Calculated properties

B3LYP predicts that Ba2Sc2S5 (Ima2) (on the lattice of Ba2Lu2S5) has a computed smallest valence-to-conduction band gap at the same k-point of 2.970 eV. HSE06 gives YGa5AlN7 (R3m) (on the lattice of YSc5AlN7) a computed smallest valence-to-conduction band gap at the same k-point of 1.668 eV.